DFT results

Compound  Space group  System  Theory  Lattice strain Δd/d_0 of the (0001) planes [%]
Si2GeSn  No. 156  -3% biaxial strain in the (0001) plane  r2SCAN  2.071
GaBBi2  No. 156  +0.8% biaxial strain in the (0001) plane  PBE  -0.414
HfZrCN  No. 160  -1% biaxial strain in the (0001) plane  PBE  0.590
WSnSe4  No. 187  -1.2% biaxial strain in the (0001) plane  rev-vdW-DF2  1.038
PtTe  No. 166  -1% biaxial strain in the (0001) plane  PBE+D3(BJ)  1.246
NbSnTe4  No. 156  +0.75% biaxial strain in the (0001) plane  rVV10  -0.770
InGaO3  No. 148  -2% biaxial strain in the (0001) plane  PBE  1.691
HfW3C2  No. 194  +2% biaxial strain in the (0001) plane  PBEsol  -1.896
ZrTiS2Se2  No. 156  -4.5% biaxial strain in the (0001) plane  PBE+D3(BJ)  2.286
BN  No. 187  -1.6% biaxial strain in the (0001) plane  rev-vdW-DF2  -0.105
C14 Laves phase TiFe2  -  -4.5% biaxial strain in the (0001) plane  PBEsol  4.014
NiAs-type TiAs  -  +1.6% biaxial strain in the (0001) plane  PBEsol  -1.526
MgMn6Sn6  No. 191  +2% biaxial strain in the (0001) plane  PBEsol  -0.974
PbGa4Te7  No. 164  -4.5% biaxial strain in the (0001) plane  PBE+D3(BJ)  7.128
TiBiFe2O6  No. 146  +1% biaxial strain in the (0001) plane  PBEsol  -1.252
Sc2GaAlN4  No. 156  -3% biaxial strain in the (0001) plane  PBEsol  2.946
In2Al3N5  No. 166  +2.4% biaxial strain in the (0001) plane  PBE  -0.772
BaSrPt10  No. 191  -1% biaxial strain in the (0001) plane  PBE  0.770
Mo3VS4Se4  P3m1  -0.5% biaxial strain in the (0001) plane  PBE+D3(BJ)  0.190
MgCuZn4O6  No. 156  +3% biaxial strain in the (0001) plane  PBE  -3.371
TlGaSeTe  P3m1  -2.4% biaxial strain in the (0001) plane  PBE+D3(BJ)  1.669
CrVSe2Te2  P-6m2  +3% biaxial strain in the (0001) plane  rev-vdW-DF2  -2.895
MoSSe  No. 187  +2.4% biaxial strain in the (0001) plane  PBE+D3(BJ)  -0.864
PtAuIn4  No. 166  +1.5% biaxial strain in the (0001) plane  PBEsol  -1.586
In4Se3S  No. 156  +2% biaxial strain in the (0001) plane  PBE+D3(BJ)  -1.418
CoAg2Cu2  No. 160  +0.5% biaxial strain in the (0001) plane  PBEsol  -0.408
RuFe3Si4  No. 146  -1% biaxial strain in the (0001) plane  PBEsol  0.648
MgCd3Zn4O8  No. 156  +2% biaxial strain in the (0001) plane  PBEsol  -2.239
In3AlP4  No. 160  +1% biaxial strain in the (0001) plane  PBEsol  -0.580
β-Si3N4  -  +1% biaxial strain in the (0001) plane  PBEsol  -0.399
Mn3Fe3Sn2  No. 187  -3% biaxial strain in the (0001) plane  PBE  1.849
CSi7  R3  +0.8% biaxial strain in the (0001) plane  PBEsol  -0.429